First-principles data

crystal & system & theory & unrelaxed formation energy E$_f$ [eV] & Δμ$_{tot}$ [Bohr magnetons] \\
\hline
half-Heusler ScPtSb & neutral vacant Pt site (VPt), platinum-rich environment & DFT (r2SCAN) & 2.65 & 0.0 \\